## ScFePd₆ (space group P4/mmm, No. 123)
r2SCAN results
unscreened free-electron (Drude) plasma energy: 4.18 eV
lowest unscreened intraband plasma energy over electric-field directions: 3.85 eV
first (lowest) plasmon energy: 8.79 eV
solar absorptance of an opaque sample: 39 %
T_lum (film thickness 10 nm): 16 %
width of the hyperbolic region: 0.00 eV

## PmHoO2Te (space group P21/m)
r2SCAN results
effective electron mass at 6° to the [101̄] direction: 0.44 mₑ
electron m* (∥ b): 0.67 mₑ
effective electron mass at 14° to the [101] direction: 0.96 mₑ

## Cs₂YbIBrCl₂ (space group I4mm, No. 107)
r2SCAN+rVV10 results
average QTAIM charge of Cs: 0.84 e
average QTAIM charge of Yb: 1.56 e
average QTAIM charge of I: -0.78 e
average QTAIM charge of Br: -0.81 e
average QTAIM charge of Cl: -0.83 e

## Nb₂BC (space group Cmcm, No. 63)
r2SCAN results
density of states at the Fermi energy: 0.34 per eV per atom

## Sc₆Si₂AsSe₃ (space group C2/m, No. 12)
r2SCAN results
unscreened free-electron (Drude) plasma energy: 3.29 eV
lowest unscreened intraband plasma energy over electric-field directions: 3.09 eV
first (lowest) plasmon energy: 17.58 eV
solar absorptance of an opaque sample: 59 %
T_lum (film thickness 10 nm): 38 %
width of the hyperbolic region: 0.00 eV

## UHSI (space group R3m, No. 160)
r2SCAN+rVV10 results
abs(m_spin) on U (SOC): 1.56 μB
net spin moment with SOC: 1.90 μB per formula unit

## CaMn₂Si₄O₁₂ (space group P1, No. 1)
r2SCAN+U shifted to the HSE06 gap results
refractive index extrapolated to infinite wavelength: 1.77
ion-clamped dielectric constant: 3.15
refractive index at 589 nm: 1.83
birefringence in the long-wavelength limit: 0.144
birefringence value (Δn) at λ = 589 nm: 0.188
direct-transition absorption onset at α = 1 × 10⁴ cm⁻¹: 2.62 eV

## Sr₂LaSbO₆ (space group R3̄, No. 148)
r2SCAN results
volume per atom: 15 A^3/atom

## ReClF₃ (space group P1̄, No. 2)
r2SCAN+rVV10 results
ΔEf: -1.9 eV atom⁻¹

## K2UBr5 (space group Pnma)
HSE06 results
calculated band gap: 3.1 eV

## La₄Pt₃Cu (space group Pm, No. 6)
r2SCAN results
volume per atom: 25 A^3/atom

## FeSe2 (space group Cmce)
r2SCAN+rVV10 results
magnetization M: 0.0 μB/atom